We ran a collision-limit estimate on PBE0-D3(BJ) on the gas-phase reaction GeMe3(dmae) → GeMe3 + dmae (dmae: 2-dimethylaminoethoxo) (remark: not checked against measurements) and found that its log10 k∞ (s⁻¹), upper bound, 200 °C is -19.6, its log10 k∞ (s⁻¹), upper bound, 300 °C is -12.6 and its log10 k∞ (s⁻¹), upper bound, 400 °C is -7.7. When glide on (0001) with slip vector 1/3[112̄0] in aluminum(III) oxide in R3̄c (glide plane in the 0.48 Å interlayer gap) is calculated with r2SCAN meta-GGA, the Burgers vector magnitude of the slip is 4.759 Å. We ran r2SCAN + T-matrix on Ge on Si's site in diamond cubic Si in Fd-3m (neutral) (remark: not checked against measurements) and found that its resonance frequency for phonon scattering is 3.3 THz. We ran transition-state theory on optB88-vdW//r2SCAN+rVV10 on HfCl4 adsorbed on a full inhibitor layer of ethanol (bound by EtOH → C2H5O* + ½ H2; 5.7 per nm²), less one molecule per cell, on bare Ru(0001) (1.57 nm² cell, gas at 10 Pa) (remark: not checked against measurements; the inhibitors move aside, over an unknown barrier; with estimated vibrations) and found that its log10 θ_mol,eq (fractional, non-reactive) at 250 °C is 0.0. We ran RPBE//r2SCAN+rVV10 on the reaction O-Zr(NMe2)3* → O-Zr(NMe2)(NMeCH2)* + HNMe2 (hydrogen transfer between ligands; following O-H* + Zr(NMe2)4 → O-Zr(NMe2)3* + HNMe2; the grafted Zr is bonded to one O and one OH of the surface) on SiO₂(101) surface (α-cristobalite) bearing 4.9 OH/nm² as single silanols (surface supercell of 1.63 nm²) (remark: not checked against measurements; a lower path may exist; other bonds change too) and found that its reverse reaction barrier relative to the adsorbed product state is 0.84 eV. We ran ωB97M-V/C-PCM//B3LYP-D4 on aqueous-phase Mo–O bond scission via O-attack of NH₂OH on the MoO₃ model cluster MoO₂(OH)-OMoO₂OH (3 added explicit waters, c(etchant) = 1 mol/L, via initial addition of the new group to the metal) (remark: this method missed its lab check; the change with temperature is unreliable; rough, as its top isn't a saddle; the metal has fewer neighbors than in many solids, so may react far more easily than its film; the metal may hold too few waters; ωB97M-V's barriers on metals are below measured ones; forms with a further bridge, which can be much lower, were left out) and found that its per-bond log10 TST rate (rate in s⁻¹) for 1 M etchant at T = 80 °C is 4.9. When a Ga atom (bonded to 4 O; 3.67 Å from the defect) at an O vacancy (charge 0; the missing O was bonded to 1 In, 2 Ga and 1 Zn; nearest metals Zn at 1.5 Å, Ga at 1.7 Å, Ga at 2.3 Å, In at 2.4 Å and Ga at 3.7 Å) in amorphous InGaZnO₄ with a low mass density of 5.53 g cm⁻³ is calculated with LAK on r2SCAN geometries (remark: such values missed their lab check; a learned potential made the glass), the ⁷¹Ga quadrupolar coupling constant C_Q is -19.1 MHz. When a H atom occupying an O lattice site in monoclinic hafnium(IV) oxide in P2₁/c (orientation average for 1×10²⁰ defects per cm³ of charge +1 on 3-coordinated O sites, excluding phonon scattering by free carriers) is calculated with r2SCAN + T-matrix and Boltzmann transport (remark: this method missed its lab check on dopants that give free carriers; the defect's scattering is probably a little low; the host's anharmonic force constants fit less well than usual), the κ_lat(200 K) is 18.9 W/m·K, the κ_lat(400 K) is 8.98 W/m·K and the κ_lat(600 K) is 6.09 W/m·K. When the reaction Si-O + NH3 → Si-NH2 + H-O of one molecule with one Si-O bond in Si₃₆O₇₅H₆ model of amorphous SiO₂ with a 1:6 OH-to-Si ratio (precursor state, intact molecule beside a representative 1.61 Å bond in a 134° Si–O–Si bridge, target Si bound to 4 O, departing O to 2 Si) is calculated with r2SCAN+rVV10 (remark: the glass is a bond-switching model), the Si–O distance (attacked atom to leaving atom) is 1.61 Å, the Si···N separation of the attacked centre and the guest molecule's N is 5.35 Å, the N–H distance (N from the molecule, H the transferred atom) is 1.02 Å and the separation between the departing oxygen and the hydrogen being transferred is 5.25 Å. When beta-MgPd₃ in Pm3̄m (relaxed using the r2SCAN functional) is calculated with r2SCAN + Boltzmann transport with a constant mean free path (remark: this method missed its lab check; the bands' parts of the mean Hall coefficient nearly cancel, so unequal scattering could change even its sign), the Hall carrier density at 295 K from the absolute value of the average Hall coefficient is 26.6 ×10²² cm⁻³ and the 295 K Hall mobility per nm of MFP is 0.285 cm² V⁻¹ s⁻¹. When the gas-phase reaction GeHMe3 → GeHMe2 + Me is calculated with PBE0-D3(BJ), the interatomic distance from germanium to the carbon atom of the leaving ligand in the reactant is 1.950 Å, the total Wiberg-Mayer bond index to the leaving ligand is 0.93, the reciprocal of the compliance constant of the bond that breaks is 259 N/m, the Bader fragment charge of the leaving ligand before dissociation is -0.39 e and the unrelaxed electronic dissociation energy is 376 kJ mol⁻¹. When the aqueous cleavage of the Ge-Cl bond of Ge(OH)3-Cl by HF with H3O⁺ (3 more waters included explicitly, 1 mol dm⁻³ etchant with its components already associated, proceeds associatively) is calculated with LC-ωPBE-D3(BJ)/SMD//B3LYP-D4 (remark: this method missed its lab check), the Gibbs energy of activation at 25 °C taken as the largest increase from the reactants or any preceding minimum is 53.3 kJ mol⁻¹ and the per-bond log10 TST rate (rate in s⁻¹) for 1 M preassociated etchant at T = 25 °C is 3.5. When a Ga atom (neighbours O at 1.91, 1.91, 1.94, 1.98 and 2.00 Å; nearest metal Ga at 2.91 Å; 4.72 Å from the defect) at an O vacancy (charge +1; the missing O was bonded to 3 Ga; nearest metals Ga at 1.8 Å, Ga at 2.0 Å, Ga at 2.2 Å, Ga at 3.1 Å and Zn at 3.1 Å) in amorphous In-Ga-Zn oxide (In:Ga:Zn = 1:4:1) is calculated with r2SCAN meta-GGA (remark: a learned potential made the glass; it may ionize in a larger cell; this form is never the stable one in HSE06), the s-like net spin within the atom's PAW radius is 0.009 electrons, the spin-up minus spin-down p occupancy of the atom's PAW sphere is 0.005 electrons and the d-projected spin population within the atomic PAW sphere is 0.001 electrons. When wurtzite GaN doped with 25% Sc on the cation sites ((0001) growth plane, -1% biaxial strain, disorder represented by a single quasi-random Ga₃₆Sc₁₂N₄₈ supercell) is calculated with r2SCAN+rVV10 (remark: not checked against measurements), the longitudinal wave velocity along the c axis at constant electric displacement is 7.52 km s⁻¹. We ran PBEsol (partly with r2SCAN force constants) + T-matrix and Boltzmann transport on a W atom occupying a B lattice site in cubic boron nitride (neutral charge state, 1 unpaired electron, defect concentration 1 × 10²⁰ cm⁻³) (remark: the same calculation in r2SCAN missed its lab check; leaves out scattering by the defect's spin or reorientation; from a small supercell, whose images affect the defect strongly; the force constants are rough; sensitive to a small gap between the defect's levels) and found that its lattice thermal conductivity reduction at 300 K is 70 % and its 300 K thermal resistivity rise due to defects is 2.6 m K/kW. We ran RPBE + defect scattering theory on a Sc interstitial in scandium trialuminide in Pm3̄m (with one Al atom displaced off-site) (remark: not checked against measurements; less reliable, as a host atom has left its site) and found that its Δρ0/c in the dilute limit is 26.3 μΩ cm per at.%.